[RPBE + a Boltzmann size-effect model] half-Heusler SnCuMg, grain-boundary-free, perfectly rough surfaces (p = 0), orientationally averaged (remark: not checked against measurements; its bulk resistivity comes from a calculation that missed its lab check): ρ_film (5 nm, 295 K) = 16.8 μΩ-cm, ρ_film (10 nm, 295 K) = 12.0 μΩ-cm, ρ_film (20 nm, 295 K) = 9.38 μΩ-cm, ρ_film (50 nm, 295 K) = 7.71 μΩ-cm
[r2SCAN + spin-orbit coupling + a Boltzmann size-effect model] tetragonal Os2LaSi2 (space group I4/mmm), grain-boundary-free, perfectly rough surfaces (p = 0), orientationally averaged (remark: not checked against measurements; its bulk resistivity comes from a calculation that missed its lab check): ρ_film (5 nm, 295 K) = 42.7 μΩ-cm, ρ_film (10 nm, 295 K) = 33.4 μΩ-cm, ρ_film (20 nm, 295 K) = 28.6 μΩ-cm, ρ_film (50 nm, 295 K) = 25.9 μΩ-cm
[r2SCAN + a Boltzmann size-effect model] hcp lead (space group P6_3/mmc), (0001) single crystal, in-plane transport perpendicular to [11-20], fully diffuse surface scattering (p = 0) (remark: the phonons aren't converged; the lattice has imaginary phonons at 295 K in one or more functionals): ρ_film (5 nm, 295 K) = 35.9 μΩ-cm, ρ_film (10 nm, 295 K) = 31.6 μΩ-cm, ρ_film (20 nm, 295 K) = 29.5 μΩ-cm
[r2SCAN + a Boltzmann size-effect model] NiZnSb (space group F-43m), (111) top surface, current along [10-1], single crystal with fully diffuse surfaces (remark: not checked against measurements; its bulk resistivity comes from a calculation that missed its lab check): ρ_film (5 nm, 295 K) = 19.3 μΩ-cm, ρ_film (10 nm, 295 K) = 13.4 μΩ-cm, ρ_film (20 nm, 295 K) = 10.3 μΩ-cm
[r2SCAN + a Boltzmann size-effect model] tetragonal Ni2YSi2 (space group I4/mmm), grain-boundary-free, perfectly rough surfaces (p = 0), orientationally averaged (remark: not checked against measurements; its bulk resistivity comes from a calculation that missed its lab check): ρ_film (5 nm, 295 K) = 29.1 μΩ-cm, ρ_film (10 nm, 295 K) = 23.5 μΩ-cm, ρ_film (20 nm, 295 K) = 20.6 μΩ-cm, ρ_film (50 nm, 295 K) = 18.8 μΩ-cm
[r2SCAN + a Boltzmann size-effect model] tetragonal Ru2MgSc3 (space group P4/mmm), (101) surface orientation, [010] transport direction, no grain boundaries, purely diffuse surface scattering (remark: not checked against measurements; its bulk resistivity comes from a calculation that missed its lab check): ρ_film (5 nm, 295 K) = 21.6 μΩ-cm, ρ_film (10 nm, 295 K) = 17.3 μΩ-cm, ρ_film (20 nm, 295 K) = 14.9 μΩ-cm
[r2SCAN + a Boltzmann size-effect model] tetragonal Ag2CaGe2 (space group I4/mmm), (001) single crystal, in-plane transport perpendicular to [100], fully diffuse surface scattering (p = 0) (remark: not checked against measurements; its bulk resistivity comes from a calculation that missed its lab check): ρ_film (5 nm, 295 K) = 29.8 μΩ-cm, ρ_film (10 nm, 295 K) = 22.8 μΩ-cm, ρ_film (20 nm, 295 K) = 18.5 μΩ-cm
[PBEsol + a Boltzmann size-effect model] Li5Ni3N3 (space group P-62m), averaged over orientations, single crystal with fully diffuse surfaces (remark: not checked against measurements; its bulk resistivity comes from a calculation that missed its lab check): ρ_film (5 nm, 295 K) = 247 μΩ-cm, ρ_film (10 nm, 295 K) = 140 μΩ-cm, ρ_film (20 nm, 295 K) = 85.2 μΩ-cm, ρ_film (50 nm, 295 K) = 52.7 μΩ-cm
[PBEsol + a Boltzmann size-effect model] hexagonal Al3Zr4 (space group P6/mmm), grain-boundary-free, perfectly rough surfaces (p = 0), orientationally averaged (remark: not checked against measurements; its bulk resistivity comes from a calculation that missed its lab check): ρ_film (5 nm, 295 K) = 44.8 μΩ-cm, ρ_film (10 nm, 295 K) = 35.9 μΩ-cm, ρ_film (20 nm, 295 K) = 31.4 μΩ-cm, ρ_film (50 nm, 295 K) = 28.9 μΩ-cm
[r2SCAN + a Boltzmann size-effect model] Sm-type lithium, (0001) single crystal, in-plane transport perpendicular to [11-20], fully diffuse surface scattering (p = 0): ρ_film (5 nm, 295 K) = 19.9 μΩ-cm, ρ_film (10 nm, 295 K) = 14.8 μΩ-cm, ρ_film (20 nm, 295 K) = 12.0 μΩ-cm
[r2SCAN + spin-orbit coupling + a Boltzmann size-effect model] tetragonal Pd2YSi2 (space group I4/mmm), grain-boundary-free, perfectly rough surfaces (p = 0), orientationally averaged (remark: not checked against measurements; its bulk resistivity comes from a calculation that missed its lab check): ρ_film (5 nm, 295 K) = 29.8 μΩ-cm, ρ_film (10 nm, 295 K) = 23.4 μΩ-cm, ρ_film (20 nm, 295 K) = 20.0 μΩ-cm, ρ_film (50 nm, 295 K) = 18.1 μΩ-cm
[r2SCAN + a Boltzmann size-effect model] orthorhombic NiMgGe (space group Pnma), (011) single crystal, in-plane transport perpendicular to [100], fully diffuse surface scattering (p = 0) (remark: not checked against measurements; its bulk resistivity comes from a calculation that missed its lab check): ρ_film (5 nm, 295 K) = 35.2 μΩ-cm, ρ_film (10 nm, 295 K) = 25.7 μΩ-cm, ρ_film (20 nm, 295 K) = 20.6 μΩ-cm